First-principles data

m-hafnia, Y_Hf center, charge +1, spin 1, about C1 symmetry, nucleus: O with 3 Hf at 2.04 to 2.16 Å, 2.7 Å from the atom with the most spin by r2SCAN on HSE06 geometries (remark: a lower, rearranged state exists) → quadrupole coupling eQVzz/h of ¹⁷O -1.58 MHz, net spin on the atom (in its Voronoi cell) 0.098 electrons
monoclinic InGaZnO4 (IGZO) [P2/m], Mn_Ga center, Ga and Zn ordered in rows, charge +2, spin 1, about Cs symmetry, nucleus: O with 1 Mn at 1.82 Å and 3 In at 2.27 to 2.34 Å, 1.82 Å from the atom with the most spin by r2SCAN on HSE06 geometries → quadrupole coupling eQVzz/h of ¹⁷O -4.11 MHz, net spin on the atom (in its Voronoi cell) 0.038 electrons